Relaxed structures from a DFT study of these cases:
- Fe on Ga's site with added H near the interface of amorphous SiO2 on amorphous InGaZnO4
- Fe on Ga's site near the interface of amorphous SiO2 on amorphous InGaZnO4

They can include metastable forms and reference structures, such as a clean host or a free molecule. Learned potentials proposed many of the starting structures, and made any amorphous part.

A periodic cell (FeGa19In20O150Si35Zn20, net moment 1 μB), relaxed in r2SCAN:
245
Lattice="11 0 0 0 11 0 0 0 26.3236" pbc="T T T"
Si 9.326 10.091 0.108
O 4.761 10.301 0.07
O 7.634 9.978 0.175
O 9.769 0.563 0.447
O 6.732 1.903 0.405
O 1.558 7.484 0.518
Zn 8.847 2.161 0.629
O 4.653 3.761 0.576
Zn 0.463 5.79 0.596
Ga 6.293 0.168 0.731
O 2.176 2.521 0.734
O 2.106 10.444 0.812
In 5.418 5.807 0.932
O 9.556 6.032 0.998
O 6.661 7.476 1.157
O 10.012 9.046 1.175
In 8.652 7.579 1.916
Ga 0.93 8.731 1.904
Zn 3.011 3.893 1.987
In 1.908 1.02 2.2
O 9.049 3.245 2.204
O 1.075 4.748 2.207
O 6.076 10.8 2.493
O 4.317 5.418 2.682
Zn 4.637 9.393 2.689
O 2.719 8.469 2.827
Ga 10.697 3.631 2.875
O 10.968 7.488 3.089
O 0.746 10.259 3.144
O 6.017 2.858 3.163
O 0.46 2.031 3.326
O 3.528 10.945 3.315
O 3.156 2.549 3.45
Zn 7.874 2.502 3.51
Zn 3.679 7.008 3.74
O 8.181 8.562 3.685
Ga 5.573 4.525 3.788
O 7.032 5.646 3.92
Zn 0.812 5.924 3.922
Zn 7.421 10.304 3.866
In 5.046 1.225 4.009
Ga 2.267 9.858 4.146
O 5.151 8.236 4.233
O 8.576 0.833 4.251
O 10.368 4.55 4.506
In 10.664 0.621 4.66
In 9.985 8.193 4.803
O 2.439 6.157 4.946
Zn 6.85 7.426 4.863
Ga 2.575 2.229 5.183
O 6.172 10.904 5.272
O 1.777 0.573 5.398
In 8.404 4.952 5.398
O 4.786 4.588 5.45
O 7.312 3.149 5.571
O 2.687 9.031 5.697
O 10.578 9.86 5.782
O 4.277 1.908 5.934
O 8.623 6.971 5.864
Zn 5.042 9.349 5.945
O 0.24 7.015 6.105
O 10.145 1.87 6.312
O 1.873 3.589 6.252
Zn 10.886 3.67 6.324
Ga 3.174 4.979 6.283
In 7.956 1.236 6.375
Ga 1.955 7.538 6.504
Ga 5.643 3.49 6.732
O 6.211 7.95 6.886
O 9.471 4.777 7.288
In 2.023 10.501 7.256
O 3.192 6.447 7.413
Ga 10.035 6.627 7.499
O 8.141 10.486 7.506
O 6.161 1.824 7.61
O 6.575 4.911 7.649
O 4.258 10.144 7.574
Ga 4.534 0.961 7.691
Zn 10.027 9.845 7.654
O 4.01 3.942 7.911
Ga 7.518 8.774 7.897
Zn 5.362 6.577 8.079
O 2.775 1.283 8.239
O 1.614 8.611 8.157
Zn 10.411 1.682 8.341
O 9.24 8.118 8.283
O 8.528 2.223 8.432
Ga 2.446 3.06 8.517
O 0.344 10.993 8.455
Ga 7.96 4.04 8.61
O 0.412 6.132 8.742
O 0.604 3.255 8.784
Ga 6.882 1.431 9.39
In 2.279 6.992 9.408
O 4.394 7.597 9.49
O 6.865 9.018 9.618
O 5.085 0.68 9.683
Ga 10.769 4.685 9.662
In 4.792 9.581 9.751
O 6.683 3.244 9.918
Zn 4.936 4.173 9.905
O 8.936 4.952 9.906
Zn 0.951 9.681 9.989
O 3.229 3.068 10.287
O 3.348 5.625 10.624
O 6.134 5.819 10.556
O 2.87 10.123 10.726
O 10.323 10.349 10.829
O 7.704 0.677 10.86
In 8.387 9.62 10.884
In 3.189 1.131 10.958
O 1.374 8.04 11.095
Fe 7.864 5.85 11.244
O 0.513 4.978 11.328
Ga 4.719 6.703 11.343
O 9.768 2.54 11.402
Zn 2.336 4.255 11.543
O 8.993 7.25 11.656
Ga 10.579 0.919 11.798
In 7.736 2.666 11.799
O 1.288 1.607 11.923
O 4.749 8.481 12.035
In 0.144 6.906 12.346
O 5.711 2.506 12.352
Zn 10.542 3.858 12.617
O 7.609 4.655 12.602
In 2.686 8.941 12.727
O 7.574 9.445 12.797
O 3.606 1.096 13.048
O 4.526 5.704 13.105
O 9.918 0.064 13.373
O 2.161 6.874 13.407
Si 5.109 1.523 13.534
O 2.409 4.166 13.477
Zn 8.508 7.867 13.531
Ga 5.754 9.182 13.514
O 5.934 0.118 13.636
Zn 7.909 0.201 13.647
O 10.238 5.509 13.659
O 10.394 8.401 13.677
O 1.357 10.183 13.746
In 5.924 4.215 13.899
Si 3.073 5.619 13.915
In 1.887 2.016 13.965
O 8.202 2.096 13.986
O 10.839 2.671 14.122
Si 10.819 9.898 14.121
O 6.64 7.743 14.389
O 4.074 9.213 14.5
O 5.091 2.514 14.784
Si 9.447 2.54 14.957
Si 9.748 5.449 15.196
O 8.643 6.644 15.417
O 9.072 4.02 15.52
O 6.342 5.293 15.535
O 3.379 5.647 15.505
Si 6.99 6.725 15.62
O 10.346 10.038 15.681
O 2.106 2.024 15.944
O 0.023 5.671 16.149
Si 4.043 9.692 16.068
O 9.695 1.548 16.205
O 5.369 10.595 16.267
O 2.73 10.521 16.486
O 7.882 10.752 16.486
Si 9.485 0.007 16.643
Si 3.571 5.115 17.027
O 6.632 7.405 17.039
Si 2.462 1.01 17.115
O 4.388 3.745 17.064
O 4.201 8.461 17.09
Si 6.496 0.184 17.241
O 6.306 1.785 17.387
Si 0.563 5.499 17.648
O 2.078 4.936 17.657
Si 4.955 2.525 17.929
Si 5.241 7.503 17.871
O 3.779 1.415 17.991
O 4.434 6.115 17.975
O 1.256 0.954 18.192
O 9.928 10.757 18.169
O 0.546 6.99 18.292
O 10.575 4.537 18.504
O 6.432 10.542 18.73
Si 10.92 0.708 19.033
O 10.066 2.058 19.298
O 5.717 8.08 19.32
O 5.346 3.082 19.41
O 2.584 8.095 19.612
Si 1.135 7.375 19.731
Si 10.337 3.567 19.774
Si 5.844 9.605 19.899
O 4.319 9.96 20.337
O 0.3 0.026 20.44
O 3.123 4.02 20.432
O 0.147 8.395 20.506
O 1.32 6.024 20.587
O 0.657 3.504 20.695
Si 4.704 3.847 20.661
O 9.113 4.107 20.714
O 5.277 5.354 20.863
Si 3.318 8.814 20.872
Si 1.773 4.571 21.099
Si 0.602 9.724 21.328
O 6.706 9.767 21.252
O 4.051 7.649 21.748
O 2.167 9.56 21.727
O 4.96 3.006 22.02
Si 5.024 6.399 22.071
Si 8.823 3.957 22.297
O 6.489 6.956 22.425
O 7.538 3.025 22.55
O 1.932 4.706 22.696
O 10.809 9.843 22.709
Si 6.733 10.356 22.78
O 6.057 0.825 22.872
O 8.906 8.037 22.856
Si 6.099 2.424 22.999
O 10.16 3.413 23.024
O 8.543 5.402 23.045
O 8.312 10.599 23.104
Si 7.858 6.88 23.235
O 4.388 5.556 23.332
Si 9.428 9.482 23.414
O 6.069 9.357 23.842
Si 2.935 5.058 23.897
O 5.765 2.881 24.522
Si 10.58 3.433 24.594
O 2.377 6.349 24.721
O 0.752 2.348 24.832
O 2.982 3.7 24.796
O 7.582 6.929 24.843
O 9.707 9.437 24.997
O 3.007 0.927 25.135
O 2.843 9.088 25.082
O 10.919 4.926 25.182
Si 2.262 2.373 25.439
O 9.148 3.167 25.351
In 8.716 5.268 25.638
In 6.193 8.459 25.648
Si 2.761 7.575 25.711
Si 3.161 10.478 25.903
Si 5.951 3.217 26.092
O 4.315 7.283 26.196
O 6.884 4.556 26.307

A periodic cell (FeGa19In20O150Si35Zn20, charge +1, net moment 2 μB), relaxed in r2SCAN:
245
Lattice="11 0 0 0 11 0 0 0 26.3236" pbc="T T T"
Si 9.327 10.101 0.115
O 4.744 10.295 0.09
O 7.634 9.985 0.187
O 6.73 1.908 0.418
O 9.777 0.565 0.483
O 1.556 7.482 0.514
Zn 8.848 2.165 0.605
O 4.65 3.763 0.583
Zn 0.456 5.795 0.582
Ga 6.285 0.17 0.725
O 2.155 2.518 0.729
O 2.083 10.428 0.808
In 5.412 5.815 0.921
O 9.55 6.032 0.998
O 6.648 7.489 1.157
O 10.013 9.045 1.172
In 8.64 7.586 1.897
Ga 0.921 8.742 1.881
Zn 3.012 3.893 1.96
In 1.875 1.016 2.182
O 9.069 3.245 2.191
O 1.075 4.753 2.206
O 6.052 10.82 2.493
O 4.308 5.434 2.678
Zn 4.603 9.41 2.653
O 2.704 8.476 2.825
Ga 10.706 3.634 2.875
O 10.971 7.494 3.087
O 0.721 10.268 3.138
O 6.022 2.877 3.178
O 3.497 10.956 3.312
O 0.485 2.052 3.376
O 3.161 2.566 3.434
Zn 7.87 2.495 3.458
Zn 3.671 7.021 3.731
O 8.18 8.581 3.672
Ga 5.562 4.545 3.778
Zn 7.403 10.317 3.848
O 7.023 5.664 3.906
Zn 0.817 5.93 3.895
In 5.019 1.242 3.982
Ga 2.241 9.86 4.139
O 8.558 0.85 4.238
O 5.138 8.264 4.22
O 10.373 4.547 4.518
In 10.636 0.622 4.662
Zn 6.846 7.451 4.829
In 9.983 8.197 4.787
O 2.428 6.167 4.953
Ga 2.529 2.226 5.139
O 6.169 10.948 5.272
O 1.743 0.574 5.397
O 4.775 4.615 5.447
In 8.414 4.972 5.352
O 7.292 3.194 5.615
O 2.66 9.036 5.697
O 10.591 9.854 5.782
O 4.232 1.91 5.904
O 8.614 6.985 5.851
Zn 5.036 9.378 5.914
O 0.229 7.025 6.119
O 10.085 1.856 6.333
O 1.841 3.574 6.261
Zn 10.837 3.652 6.344
Ga 3.148 4.969 6.265
In 7.897 1.243 6.355
Ga 1.948 7.535 6.502
Ga 5.642 3.527 6.716
O 6.201 7.983 6.864
In 1.966 10.488 7.24
O 9.415 4.804 7.302
O 3.205 6.444 7.411
Ga 10.024 6.637 7.499
O 8.135 10.494 7.48
Ga 4.482 0.975 7.625
O 6.101 1.86 7.611
Zn 10 9.836 7.632
O 4.252 10.148 7.558
O 6.49 4.95 7.719
O 3.95 3.91 7.877
Ga 7.505 8.788 7.886
Zn 5.294 6.623 7.983
O 2.727 1.249 8.21
O 1.631 8.598 8.18
O 9.217 8.114 8.297
Zn 10.316 1.649 8.354
Ga 2.357 3.022 8.423
O 8.451 2.273 8.468
O 0.298 10.976 8.475
Ga 7.94 4.104 8.607
O 0.528 3.231 8.734
O 0.434 6.121 8.736
Ga 6.778 1.543 9.391
In 2.315 6.965 9.414
O 4.423 7.585 9.51
O 6.837 9.094 9.595
O 5.021 0.719 9.682
Ga 10.796 4.675 9.655
In 4.755 9.603 9.694
Zn 4.808 4.108 9.776
O 8.971 4.93 9.943
O 6.602 3.358 9.963
Zn 0.906 9.633 9.979
O 3.113 3.035 10.22
O 3.517 5.548 10.59
O 6.37 6.104 10.717
O 2.838 10.095 10.711
O 7.615 0.771 10.84
In 3.134 1.109 10.909
In 8.299 9.793 10.853
O 10.287 10.344 10.853
O 1.39 7.991 11.097
O 0.578 4.954 11.314
Fe 7.949 5.782 11.334
O 9.768 2.522 11.432
Ga 4.77 6.725 11.383
Zn 2.404 4.242 11.543
O 9.014 7.07 11.748
Ga 10.582 0.9 11.839
In 7.745 2.656 11.838
O 1.282 1.589 11.952
O 4.746 8.495 12.052
O 5.74 2.548 12.43
In 0.24 6.847 12.412
Zn 10.654 3.803 12.614
O 7.605 4.684 12.636
In 2.707 8.969 12.724
O 7.598 9.436 12.782
O 3.627 1.063 12.991
O 4.56 5.695 13.12
O 9.908 0.044 13.406
O 2.209 6.868 13.419
Si 5.106 1.491 13.539
O 2.445 4.154 13.473
Ga 5.765 9.171 13.521
O 5.963 0.107 13.631
Zn 8.528 7.884 13.554
O 10.418 8.384 13.644
O 10.299 5.448 13.668
Zn 7.923 0.173 13.785
O 1.361 10.184 13.75
Si 3.107 5.604 13.932
In 1.926 1.964 13.985
O 8.22 2.102 14.005
In 5.864 4.165 13.982
O 10.875 2.635 14.131
Si 10.828 9.877 14.132
O 6.663 7.745 14.4
O 4.085 9.215 14.503
O 5.017 2.445 14.816
Si 9.484 2.528 14.97
Si 9.791 5.429 15.203
O 8.676 6.627 15.379
O 9.117 4.005 15.539
O 6.391 5.274 15.542
O 3.422 5.619 15.514
Si 7.025 6.714 15.621
O 10.349 9.989 15.69
O 2.113 1.996 15.96
Si 4.065 9.679 16.079
O 9.734 1.519 16.2
O 0.057 5.684 16.152
O 5.387 10.59 16.259
O 7.894 10.759 16.437
O 2.748 10.498 16.5
Si 9.504 10.983 16.647
O 6.674 7.38 17.044
Si 2.474 0.986 17.137
O 4.406 3.729 17.075
Si 3.593 5.103 17.05
O 4.247 8.44 17.084
Si 6.513 0.177 17.236
O 6.318 1.776 17.392
O 2.097 4.94 17.664
Si 0.582 5.506 17.66
Si 4.967 2.51 17.95
Si 5.282 7.487 17.88
O 3.791 1.4 18.005
O 4.47 6.101 17.981
O 1.26 0.919 18.2
O 9.921 10.744 18.176
O 0.56 6.996 18.298
O 10.586 4.537 18.495
O 6.476 10.518 18.713
Si 10.917 0.7 19.042
O 10.072 2.06 19.279
O 5.757 8.068 19.322
O 5.36 3.072 19.425
O 2.601 8.095 19.608
Si 1.152 7.377 19.739
Si 10.341 3.566 19.767
Si 5.875 9.598 19.896
O 4.345 9.955 20.309
O 3.129 4.011 20.421
O 0.281 0.029 20.454
O 0.167 8.396 20.516
O 1.335 6.019 20.583
O 0.662 3.5 20.686
Si 4.708 3.845 20.67
O 9.116 4.109 20.702
O 5.277 5.355 20.867
Si 3.337 8.823 20.863
Si 1.781 4.563 21.094
Si 0.616 9.728 21.337
O 6.725 9.774 21.251
O 4.063 7.66 21.746
O 2.189 9.585 21.71
O 4.954 3.011 22.032
Si 5.028 6.404 22.073
Si 8.825 3.967 22.288
O 6.492 6.962 22.427
O 7.535 3.043 22.547
O 1.94 4.693 22.691
O 10.835 9.834 22.726
Si 6.753 10.368 22.778
O 6.071 0.834 22.869
O 8.911 8.048 22.864
Si 6.104 2.432 23.001
O 10.161 3.42 23.011
O 8.553 5.413 23.038
O 8.332 10.613 23.096
Si 7.864 6.888 23.232
O 4.389 5.562 23.335
Si 9.441 9.492 23.416
O 6.087 9.374 23.845
Si 2.938 5.053 23.894
O 5.77 2.881 24.528
Si 10.576 3.433 24.581
O 2.37 6.341 24.718
O 0.746 2.345 24.822
O 2.982 3.696 24.798
O 7.583 6.93 24.843
O 9.708 9.458 25.002
O 3 0.922 25.141
O 2.837 9.084 25.075
O 10.913 4.923 25.18
O 9.14 3.166 25.333
Si 2.253 2.371 25.431
In 8.714 5.268 25.63
In 6.194 8.459 25.639
Si 2.757 7.571 25.701
Si 3.148 10.47 25.901
Si 5.951 3.22 26.096
O 4.312 7.285 26.187
O 6.883 4.558 26.318

A periodic cell (FeGa19In20O150Si35Zn20, charge -1, net moment 2 μB), relaxed in r2SCAN:
245
Lattice="11 0 0 0 11 0 0 0 26.3236" pbc="T T T"
O 4.768 10.319 0.038
Si 9.323 10.083 0.103
O 7.632 9.989 0.158
O 9.779 0.558 0.409
O 6.741 1.907 0.393
O 1.55 7.495 0.502
Zn 8.852 2.151 0.625
O 4.649 3.752 0.573
Zn 0.471 5.791 0.589
Ga 6.293 0.175 0.727
O 2.165 2.525 0.725
O 2.119 10.461 0.8
In 5.411 5.812 0.943
O 9.57 6.027 1.002
O 6.67 7.473 1.147
O 10.002 9.044 1.176
In 8.656 7.562 1.94
Ga 0.915 8.722 1.914
Zn 3.002 3.897 1.988
In 1.91 1.021 2.199
O 9.044 3.247 2.187
O 1.077 4.751 2.196
O 6.073 10.802 2.486
O 4.297 5.414 2.681
Zn 4.636 9.389 2.688
O 2.695 8.464 2.825
Ga 10.693 3.632 2.859
O 10.948 7.486 3.092
O 0.739 10.263 3.135
O 6.013 2.865 3.154
O 0.452 2.031 3.313
O 3.527 10.939 3.313
O 3.151 2.546 3.444
Zn 7.87 2.507 3.505
Zn 3.666 7.008 3.735
O 8.174 8.565 3.698
Ga 5.567 4.53 3.783
O 7.027 5.655 3.904
Zn 0.805 5.924 3.918
Zn 7.417 10.308 3.864
In 5.044 1.229 4.005
Ga 2.259 9.858 4.143
O 8.572 0.837 4.243
O 5.136 8.234 4.226
O 10.369 4.551 4.49
In 10.657 0.62 4.654
In 9.976 8.195 4.818
O 2.429 6.159 4.95
Zn 6.84 7.429 4.859
Ga 2.569 2.23 5.178
O 6.169 10.909 5.274
O 1.771 0.575 5.392
O 4.78 4.59 5.448
In 8.404 4.958 5.378
O 7.304 3.151 5.573
O 2.683 9.034 5.698
O 10.593 9.861 5.789
O 4.268 1.907 5.934
O 8.613 6.975 5.883
Zn 5.032 9.355 5.933
O 0.235 7.016 6.117
O 10.14 1.866 6.31
O 1.866 3.585 6.258
Zn 10.877 3.668 6.304
Ga 3.165 4.976 6.279
In 7.946 1.23 6.372
Ga 1.951 7.539 6.504
Ga 5.647 3.494 6.727
O 6.195 7.954 6.872
O 9.468 4.769 7.27
In 2.011 10.505 7.25
O 3.199 6.449 7.41
Ga 10.028 6.618 7.508
O 8.134 10.481 7.519
O 6.152 1.827 7.615
O 4.253 10.143 7.575
Ga 4.529 0.962 7.683
O 6.56 4.913 7.659
Zn 10.021 9.844 7.653
O 4.002 3.943 7.914
Ga 7.516 8.757 7.88
Zn 5.317 6.576 8.024
O 1.624 8.61 8.168
O 2.776 1.278 8.256
Zn 10.409 1.684 8.331
O 9.238 8.116 8.3
O 8.521 2.215 8.435
Ga 2.437 3.059 8.517
O 0.339 10.991 8.461
Ga 7.971 4.048 8.594
O 0.411 6.122 8.748
O 0.601 3.244 8.804
Ga 6.881 1.441 9.396
In 2.271 6.983 9.412
O 4.403 7.574 9.498
O 6.857 9.003 9.606
O 5.094 0.672 9.692
Ga 10.755 4.678 9.67
In 4.782 9.571 9.723
O 6.685 3.248 9.919
Zn 4.932 4.168 9.877
O 8.933 4.95 9.89
Zn 0.953 9.673 9.979
O 3.236 3.067 10.291
O 3.328 5.631 10.647
O 6.111 5.766 10.605
O 2.874 10.115 10.732
In 8.375 9.676 10.823
O 10.325 10.35 10.831
O 7.702 0.712 10.894
In 3.202 1.125 10.945
O 1.369 8.04 11.107
O 0.518 4.968 11.335
Fe 7.809 5.896 11.274
Ga 4.704 6.698 11.349
O 9.776 2.549 11.415
Zn 2.335 4.239 11.547
O 9.031 7.157 11.715
Ga 10.586 0.924 11.789
In 7.744 2.742 11.784
O 1.298 1.603 11.926
O 4.747 8.469 12.048
O 5.727 2.522 12.37
In 0.158 6.886 12.361
Zn 10.567 3.849 12.632
O 7.594 4.698 12.658
In 2.684 8.944 12.719
O 7.574 9.433 12.739
O 3.621 1.099 13.045
O 4.519 5.705 13.128
O 9.927 0.068 13.369
O 2.157 6.876 13.429
Zn 7.916 0.226 13.523
Si 5.123 1.525 13.536
O 2.406 4.161 13.49
Zn 8.518 7.884 13.518
Ga 5.765 9.184 13.501
O 5.949 0.117 13.63
O 10.265 5.487 13.686
O 10.403 8.404 13.68
O 1.365 10.191 13.761
In 5.915 4.221 13.921
Si 3.066 5.615 13.926
In 1.894 1.998 13.963
O 8.209 2.103 13.976
O 10.85 2.659 14.142
Si 10.823 9.902 14.12
O 6.677 7.783 14.416
O 4.084 9.218 14.502
O 5.098 2.503 14.799
Si 9.447 2.53 14.958
Si 9.755 5.434 15.21
O 8.656 6.63 15.439
O 9.075 4.006 15.537
O 6.327 5.322 15.549
O 3.367 5.645 15.52
Si 7.007 6.738 15.631
O 10.347 10.036 15.681
O 2.12 2.018 15.946
Si 4.056 9.694 16.066
O 9.682 1.54 16.212
O 0.032 5.657 16.162
O 5.372 10.606 16.272
O 2.74 10.514 16.498
O 7.887 10.73 16.528
Si 9.486 10.997 16.648
Si 3.576 5.118 17.037
Si 2.476 1.008 17.117
O 4.396 3.748 17.072
O 6.652 7.411 17.058
O 4.218 8.462 17.09
Si 6.499 0.185 17.25
O 6.32 1.789 17.393
O 2.088 4.937 17.681
Si 0.571 5.494 17.658
Si 4.967 2.526 17.931
Si 5.254 7.505 17.875
O 3.793 1.415 17.994
O 4.443 6.119 17.982
O 1.275 0.958 18.2
O 9.953 10.745 18.169
O 0.545 6.988 18.297
O 10.582 4.53 18.512
O 6.413 10.554 18.743
Si 10.937 0.7 19.033
O 10.078 2.047 19.298
O 5.716 8.083 19.329
O 5.354 3.081 19.413
O 2.582 8.098 19.615
Si 1.135 7.374 19.734
Si 10.342 3.556 19.776
Si 5.841 9.608 19.909
O 0.316 0.021 20.441
O 3.125 4.016 20.427
O 4.316 9.957 20.354
O 0.146 8.39 20.511
O 1.323 6.02 20.585
O 0.661 3.499 20.699
Si 4.706 3.842 20.663
O 9.109 4.089 20.703
O 5.28 5.349 20.865
Si 3.318 8.807 20.881
Si 1.778 4.568 21.099
Si 0.603 9.72 21.335
O 6.713 9.77 21.252
O 4.048 7.638 21.748
O 2.166 9.549 21.739
O 4.954 2.997 22.018
Si 5.028 6.394 22.075
Si 8.818 3.954 22.29
O 6.49 6.958 22.418
O 7.531 3.023 22.543
O 1.939 4.709 22.692
O 10.806 9.846 22.71
O 8.905 8.039 22.837
Si 6.736 10.353 22.784
O 6.057 0.821 22.87
Si 6.095 2.42 23.001
O 10.153 3.41 23.015
O 8.543 5.406 23.009
O 8.315 10.6 23.106
Si 7.862 6.878 23.226
O 4.393 5.55 23.332
Si 9.425 9.476 23.415
O 6.074 9.346 23.833
Si 2.934 5.068 23.899
O 5.758 2.878 24.517
Si 10.577 3.439 24.586
O 2.376 6.371 24.699
O 0.753 2.356 24.813
O 2.978 3.713 24.796
O 7.594 6.925 24.831
O 9.703 9.414 24.994
O 3.007 0.941 25.113
O 2.843 9.101 25.069
O 10.919 4.934 25.163
O 9.15 3.17 25.346
Si 2.259 2.381 25.434
In 8.714 5.269 25.657
Si 2.759 7.59 25.704
In 6.195 8.46 25.653
Si 3.166 10.493 25.89
Si 5.948 3.218 26.091
O 4.309 7.289 26.188
O 6.873 4.562 26.29

A periodic cell (FeGa19In20O150Si35Zn20, net moment 5 μB), relaxed in r2SCAN:
245
Lattice="11 0 0 0 11 0 0 0 26.3236" pbc="T T T"
Si 9.326 10.086 0.109
O 4.766 10.302 0.057
O 7.633 9.973 0.176
O 9.769 0.559 0.443
O 6.731 1.897 0.407
O 1.557 7.483 0.518
Zn 8.848 2.157 0.622
O 4.652 3.756 0.572
Zn 0.458 5.789 0.592
Ga 6.293 0.162 0.734
O 2.176 2.515 0.731
O 2.116 10.441 0.813
In 5.415 5.803 0.931
O 9.552 6.033 0.993
O 6.651 7.477 1.157
O 10.009 9.043 1.178
In 8.643 7.577 1.909
Ga 0.932 8.724 1.907
Zn 3.009 3.888 1.985
In 1.912 1.013 2.202
O 9.049 3.242 2.197
O 1.072 4.74 2.199
O 6.074 10.785 2.496
O 4.318 5.409 2.682
Zn 4.639 9.379 2.71
O 2.729 8.461 2.831
Ga 10.698 3.62 2.869
O 10.971 7.481 3.087
O 0.751 10.251 3.141
O 6.014 2.845 3.166
O 0.455 2.019 3.321
O 3.529 10.936 3.326
O 3.151 2.544 3.448
Zn 7.872 2.491 3.497
Zn 3.68 6.997 3.749
O 8.174 8.549 3.684
Ga 5.57 4.514 3.79
O 7.032 5.632 3.917
Zn 0.814 5.914 3.913
Zn 7.421 10.291 3.873
In 5.051 1.209 4.016
O 8.572 0.827 4.244
Ga 2.265 9.848 4.153
O 5.153 8.22 4.262
O 10.376 4.535 4.505
In 10.66 0.614 4.66
In 9.975 8.183 4.795
O 2.437 6.14 4.936
Zn 6.847 7.405 4.884
Ga 2.579 2.219 5.182
O 6.176 10.887 5.285
O 1.771 0.568 5.397
In 8.412 4.939 5.387
O 4.786 4.586 5.455
O 7.308 3.144 5.575
O 2.672 9.015 5.705
O 10.585 9.846 5.771
O 4.28 1.898 5.926
O 8.612 6.958 5.86
Zn 5.046 9.314 5.975
O 0.214 7.001 6.097
O 10.133 1.867 6.31
O 1.888 3.571 6.277
Zn 10.893 3.66 6.326
Ga 3.178 4.99 6.29
In 7.945 1.231 6.369
Ga 1.917 7.531 6.512
Ga 5.653 3.503 6.739
O 6.225 7.933 6.943
O 9.47 4.766 7.284
In 2.019 10.493 7.255
O 3.061 6.408 7.441
Ga 10.019 6.62 7.499
O 8.174 10.493 7.489
O 6.16 1.828 7.618
Zn 10.051 9.824 7.649
O 4.26 10.144 7.576
Ga 4.532 0.963 7.676
O 6.616 4.904 7.656
O 4.03 3.921 7.911
Ga 7.528 8.812 7.9
O 2.77 1.272 8.215
O 1.579 8.62 8.166
Zn 10.394 1.665 8.338
Zn 5.618 6.593 8.332
O 9.233 8.114 8.287
O 8.518 2.207 8.45
Ga 2.431 3.047 8.466
O 0.34 10.996 8.457
Ga 7.985 4.014 8.597
O 0.593 3.245 8.761
O 0.381 6.148 8.763
Ga 6.857 1.449 9.413
In 2.279 6.978 9.398
O 4.353 7.633 9.49
O 6.856 9.055 9.615
O 5.062 0.703 9.688
Ga 10.796 4.67 9.655
In 4.779 9.606 9.75
O 6.659 3.28 9.93
Zn 4.884 4.139 9.858
O 8.967 4.894 9.915
Zn 0.938 9.667 9.982
O 3.175 3.052 10.259
O 6.198 6.01 10.417
O 3.422 5.585 10.59
O 2.854 10.125 10.735
O 10.319 10.344 10.838
O 7.688 0.681 10.87
In 8.382 9.604 10.911
In 3.157 1.133 10.961
O 1.379 8.024 11.089
Fe 7.904 5.846 11.204
O 0.528 4.982 11.327
Ga 4.736 6.727 11.32
O 9.758 2.536 11.42
Zn 2.354 4.262 11.534
O 8.96 7.337 11.643
Ga 10.568 0.911 11.806
In 7.727 2.662 11.819
O 1.271 1.614 11.94
O 4.754 8.495 12.038
In 0.139 6.918 12.346
O 5.698 2.507 12.354
Zn 10.566 3.849 12.613
O 7.575 4.656 12.602
In 2.688 8.946 12.723
O 7.569 9.467 12.832
O 3.593 1.1 13.048
O 4.55 5.713 13.078
O 9.917 0.065 13.388
O 2.175 6.874 13.393
Si 5.095 1.527 13.535
O 2.431 4.171 13.466
Ga 5.75 9.191 13.524
O 5.921 0.127 13.649
O 10.215 5.515 13.638
Zn 8.505 7.888 13.552
Zn 7.901 0.209 13.686
O 10.4 8.399 13.694
O 1.359 10.182 13.749
In 5.929 4.212 13.913
Si 3.097 5.626 13.897
In 1.886 2.022 13.974
O 8.201 2.101 14.004
O 10.843 2.689 14.138
Si 10.823 9.901 14.131
O 6.626 7.742 14.392
O 4.068 9.216 14.504
O 5.075 2.518 14.787
Si 9.449 2.551 14.967
Si 9.743 5.459 15.185
O 8.639 6.654 15.41
O 9.07 4.032 15.522
O 6.344 5.294 15.548
O 3.407 5.649 15.487
Si 6.984 6.729 15.622
O 10.354 10.044 15.693
O 2.099 2.027 15.954
O 0.022 5.684 16.131
Si 4.041 9.695 16.072
O 9.7 1.558 16.213
O 5.369 10.594 16.27
O 2.729 10.525 16.491
O 7.884 10.761 16.475
Si 9.488 0.014 16.647
Si 3.579 5.119 17.014
O 6.634 7.413 17.041
Si 2.459 1.013 17.123
O 4.389 3.746 17.064
O 4.199 8.464 17.093
Si 6.498 0.186 17.24
O 6.306 1.787 17.386
O 2.081 4.945 17.629
Si 0.566 5.509 17.631
Si 4.956 2.527 17.931
Si 5.242 7.507 17.872
O 3.778 1.419 17.995
O 4.437 6.117 17.969
O 1.255 0.951 18.201
O 9.919 10.764 18.175
O 0.555 6.997 18.28
O 10.58 4.546 18.491
O 6.443 10.541 18.727
Si 10.915 0.714 19.039
O 10.065 2.07 19.294
O 5.718 8.082 19.321
O 5.351 3.084 19.41
O 2.591 8.105 19.604
Si 1.144 7.382 19.72
Si 10.338 3.579 19.765
Si 5.851 9.608 19.898
O 4.327 9.967 20.336
O 0.285 0.034 20.448
O 3.124 4.015 20.426
O 0.153 8.399 20.495
O 1.333 6.03 20.574
O 0.656 3.515 20.687
Si 4.705 3.848 20.66
O 9.116 4.121 20.707
O 5.271 5.358 20.861
Si 3.323 8.822 20.868
Si 1.778 4.576 21.091
O 6.714 9.769 21.249
Si 0.601 9.727 21.326
O 4.05 7.655 21.746
O 2.169 9.571 21.718
O 4.962 3.009 22.019
Si 5.021 6.403 22.069
Si 8.825 3.962 22.291
O 6.487 6.957 22.421
O 7.54 3.026 22.539
O 1.935 4.713 22.688
O 10.815 9.831 22.711
Si 6.74 10.357 22.778
O 6.063 0.826 22.869
O 8.904 8.035 22.857
Si 6.104 2.425 22.995
O 10.16 3.415 23.018
O 8.54 5.403 23.045
O 8.319 10.599 23.104
Si 7.854 6.88 23.234
O 4.386 5.56 23.331
Si 9.43 9.477 23.415
O 6.075 9.356 23.837
Si 2.933 5.059 23.894
O 5.773 2.881 24.519
Si 10.577 3.431 24.589
O 2.373 6.348 24.719
O 0.75 2.347 24.828
O 2.979 3.699 24.79
O 7.575 6.927 24.842
O 9.707 9.431 24.998
O 3.006 0.926 25.129
O 2.843 9.086 25.08
O 10.914 4.925 25.178
O 9.145 3.163 25.343
Si 2.26 2.371 25.436
In 8.712 5.265 25.633
In 6.186 8.459 25.646
Si 2.76 7.574 25.709
Si 3.164 10.477 25.899
Si 5.953 3.213 26.092
O 4.312 7.279 26.192
O 6.885 4.551 26.312
